First-principles data

compound; symmetry; case; functional; remark; ⁷⁵As A-tensor principal value closest to zero [MHz]; ⁷⁵As principal hyperfine coupling constant of intermediate magnitude [MHz]; arsenic-75 hyperfine tensor eigenvalue with the largest absolute value [MHz]
zinc-blende GaAs; F-43m; interstitial W, charge +2, spin 1, about C3v symmetry, nucleus: As with 4 Ga at 2.38 to 2.47 Å, 5.07 Å from the atom with the most spin, mean of 3 alike; HSE06; "the isotropic part lacks core polarization; in a test radical the isotropic part was over 25% off the all-electron value"; 13.3; 13.4; 23.7